Calculations on Ba7Bi4O (space group C2/m, no. 12) with HSE06 + spin-orbit coupling yield a undoped Seebeck coefficient (600 K) of -695 μV/K and a undoped Seebeck coefficient (900 K) of -506 μV/K.

With r2SCAN + spin-orbit coupling, we obtain for ordered CuAlTe0.5Se1.5 (space group C2, no. 5) a undoped Seebeck coefficient (best conducting, 900 K) of -518 μV/K, a undoped Seebeck coefficient (second, 900 K) of -565 μV/K and a undoped Seebeck coefficient (third, 900 K) of -587 μV/K.